Computed values

Calculations on a Br_Si center in FeSi-type RuSi (space group P213, no. 198) with HSE (remark: a charge may not be stable; a further charge may be stable; this method missed its lab check) yield a maximum stable charge state of 1 e.
Calculations on an I_Se center in 2H-WSe2 with HSE (remark: a further charge may be stable; this method missed its lab check) yield a maximum stable charge state of 1 e and a lowest stable defect charge state of 0.00 e.